HfMo2Si6 [C222], (001) surface, 13.0 Å film
functional: DFT (PBEsol)
surface formation energy: 2.3 J/m²

In3Ga2As5 [Cm], neutral In vacancy (site 1 of 2), 30-atom cell
functional: r2SCAN meta-GGA
theoretical largest eigenvalue gap in the neighborhood of the Fermi level: 0.211 eV
theoretical HOMO-LUMO gap: 0.000 eV

rhombohedral gallium telluride (GaTe) [R3m, #160], two-dimensional crystal, 1 layer thick
functional: r²SCAN+D3(BJ)
cleavage energy: 0.2 J/m²

SnPt3S2Se6 [P3m1], Cl substituting for Se (site 6 of 6), 4.17% Cl
functional: DFT-LDA
DOS near E$_{F}$ (about ±0.4 eV): 0.182 states/eV per atom

trigonal MgZn$_{2}$O$_{3}$ [P3m1, #156], neutral Mg on the Zn site (site 3 of 4), 36-atom supercell, elemental reference states
functional: DFT (PBEsol)
ΔE$_{f}$: -2.5 eV

hexagonal NbMoN$_{2}$ [P-6m2, #187], neutral Mo vacancy, supercell of 36 atoms
functional: DFT (PBEsol)
DOS near E$_{F}$ (about ±0.4 eV): 0.222 states/eV per atom

HfTaSi2 [P4/mmm], neutral Hf-on-Ta antisite, 32-atom cell
functional: r2SCAN meta-GGA
average outward movement of the atoms coordinating the defect site: 0.039 Å
largest host-atom relaxation distance: 0.039 Å

monoclinic GeSn$_{2}$N$_{4}$(010) surface [P2$_{1}$/m, #11], thickness t = 5.0 Å
functional: r2SCAN meta-GGA
⟨d$_{NN}$⟩: 1.895 Å
height difference between the highest and lowest nuclei in the film: 4.196 Å
shortest interatomic contact: 1.723 Å

fluorite-type PtSn$_{2}$, Bi incorporated on the Sn sublattice, substitution level 1/16
functional: DFT (PBEsol)
DOS near E$_{F}$ (about ±0.4 eV): 0.379 states/eV per atom

hexagonal iron telluride [P6$_{3}$/mmc, #194], neutral Te vacancy, Te-rich limit, 32-atom supercell
functional: MACE-MPA-0 (machine-learned potential)
ΔE$_{f}$: 2.0 eV

orthorhombic gold(III) oxide (Au$_{2}$O$_{3}$) [Fdd2, #43], (010) surface, thickness t = 9.7 Å
functional: DFT (PBE)
valence band maximum below the vacuum level: 6.5 eV

trigonal TaWN$_{2}$ [P3m1, #156], Mo incorporated on the W sublattice, doped with 25% molybdenum
functional: DFT-LDA
remark: doubtful
unit cell dimension c: 6.083 Å

monoclinic Sn$_{2}$GeSe$_{6}$ [C2/m, #12], two-dimensional crystal, 2-layer-thick film
functional: vdW-DF-cx
valence band maximum below the vacuum level: 5.9 eV

orthorhombic calcium orthostannate (Ca$_{2}$SnO$_{4}$) [Pbam, #55], (010) surface, thickness t = 9.7 Å
functional: MACE-MPA-0 (machine-learned potential)
surface formation energy: 1.3 J/m²

orthorhombic TiNiGe$_{2}$ [Pmn2$_{1}$, #31]
functional: r2SCAN meta-GGA
lattice parameter along the a axis: 3.859 Å
lattice parameter b: 5.920 Å
unit cell dimension c: 5.159 Å
crystal density: 7.094 g/cc
⟨d$_{NN}$⟩: 2.439 Å
shortest interatomic contact: 2.396 Å

SrTe2 [Pa-3], (001) surface, 4.0 Å film
functional: HSE06@PBE
theoretical bandgap: 2.2 eV